Calculated properties

| compound | symmetry | case | method | remark | result |
|---|---|---|---|---|---|
| Cu | Fm-3m, cubic | pair of substitutional Al and Ti atoms on the Cu sublattice, 2.72 Å pair in a 108-site cell, parent sites 2.53 Å apart, 4 host atoms common to both first shells | DFT (r2SCAN) | - | minimum Ti-Cu distance 2.52 angstrom; distance of the titanium atom from its nominal lattice position 0.09 angstrom |
| Ti substituting for Cu at the (112)[1-10] symmetric tilt grain boundary in θ-CuAl2 | - | 1.21 solute atoms per nm² | DFT (r2SCAN) | may include another fault beside the boundary; a lower structure may exist | minimum Ti-Cu distance 2.56 angstrom; minimum Ti-Al distance 2.62 angstrom; additional expansion perpendicular to the boundary plane vs. the clean boundary 0.07 angstrom |